DFT results

Q: What does r2SCAN meta-GGA give for CdNa2O8S2 (space group C2/c, #15)?
A: The m*_h (9° off [10−1]) is 2.2 mₑ, the m*_h (18° off [101]) is 3.2 mₑ and the m_h* (∥ b) is 7.9 mₑ.

Q: What does r2SCAN meta-GGA give for CsO6Te2 (space group R-3m, #166)?
A: The m_h (∥ ab) is 3.0 mₑ and the hole effective mass along c is 0.29 mₑ.

Task: estimate the r2SCAN meta-GGA result for AcBLi2S4 (space group I-42m, #121).
Answer: m_h (∥ ab) 0.76 mₑ and hole effective mass along c 1.1 mₑ

Task: estimate the r2SCAN meta-GGA result for CdF6InLi (space group P42nm, #102).
Answer: m_h (∥ ab) 1.7 mₑ

Q: What does r2SCAN meta-GGA give for AmK3O6Sb2 (space group P-3m1, #164)?
A: The m_h (∥ ab) is 6.0 mₑ and the hole effective mass along c is 24 mₑ.

Q: What does r2SCAN meta-GGA give for O10Sn3Sr4 (space group I4/mmm, #139)?
A: The m_h (∥ ab) is 3.2 mₑ and the hole effective mass along c is 1.7 mₑ.

Task: estimate the r2SCAN+U result for CaCrLaMoO6 (space group Pc, #7).
Answer: m_h* (∥ b) 2.0 mₑ and m_h* (2° from a) 2.3 mₑ

Q: What does r2SCAN meta-GGA give for F15YZr3 (space group P-1, #2)?
A: The m_h* (∥ b) is 8.1 mₑ.

Task: estimate the r2SCAN meta-GGA result for Li2TlCuCl4 (space group Cmcm).
Answer: m_h* (∥ b) 0.91 mₑ, m*_h,a 1.6 mₑ and hole effective mass along c 3.6 mₑ

Q: What does r2SCAN+rVV10 give for Cl2F4SnTl2 (space group C2/m, #12)?
A: The m_h* (∥ b) is 0.74 mₑ, the m*_h (29° off [10−1]) is 6.0 mₑ and the m*_h (13° off [101]) is 12 mₑ.

Q: What does r2SCAN meta-GGA give for CaNbO6Sb (space group P-31c, #163)?
A: The m_h (∥ ab) is 8.2 mₑ and the hole effective mass along c is 5.4 mₑ.

Q: What does r2SCAN+rVV10 give for AcRb2SmTe4 (space group P2/m, #10)?
A: The m_h* (2° from a) is 0.49 mₑ, the m_h* (∥ b) is 0.55 mₑ and the hole effective mass at 2 degrees from the direction perpendicular to the ab plane is 2.4 mₑ.

Q: What does r2SCAN+rVV10 give for C6H4N3Cl (space group P-1, #2)?
A: The m*_h (17° off [11−1]) is 2.7 mₑ, the hole effective mass at 18° from the b axis is 4.2 mₑ and the m*_h (11° off [1−11]) is 21 mₑ.

Q: What does r2SCAN meta-GGA give for CaCu3O14P4 (space group P21/c, #14)?
A: The m*_h (10° off [101]) is 3.5 mₑ and the m*_h (5° off [10−1]) is 19 mₑ.

Q: What does r2SCAN+rVV10 give for ZnGaCl4 (space group P-1)?
A: The m*_h (6° off [011]) is 3.8 mₑ, the hole mass 2° off the bc-plane normal is 8.0 mₑ and the m*_h (23° off [01−1]) is 13 mₑ.

Q: What does r2SCAN meta-GGA give for BiGaO6Ru (space group P42nm, #102)?
A: The m_h (∥ ab) is 4.5 mₑ and the hole effective mass along c is 0.57 mₑ.